Computed values

CoNiSi2 [Pmc21, #26], (010) slab, 17.5 Å thick film by PBE => density of states within about 0.2 eV of the Fermi level 0.428 states/eV per atom
Hf2CSn MAX phase [P63/mmc] by r²SCAN+rVV10 (remark: doubtful) => density of states within about 0.4 eV of the Fermi level 0.337 states/eV per atom
Sn2GeS2Se4 [Cm, #8], sheet, 2-layer slab by LDA (remark: doubtful) => ionization potential 5.70 eV
Sn3SeTe2 [P-3m1], P substituting for Se, 1 in 4 by PBEsol => lattice constant a 4.328 Å, lattice constant c 10.62 Å, mean distance from the doped site to its 6 nearest neighbours 2.854 Å, change in volume per atom -1.787 %
Hf2VCN2 [Imm2], (010) surface, 8.9 Å film by PBEsol (remark: not the ground state; doubtful) => density of states within about 0.2 eV of the Fermi level 0.361 states/eV per atom
B2 ruthenium monoaluminide [Pm-3m, #221], (110) slab, 8.5 Å thick film by PBE => surface energy 2.22 J/m2
SrCa3Cd4Br16, sheet by MACE-MPA-0 (machine-learned potential) => energy of mixing from CaCdBr4 and SrCdBr4 as such sheets 1.079 meV/atom
Th2CeO6 [Immm, #71], (001) slab, 11.7 Å thick film by r2SCAN => surface energy 1.37 J/m2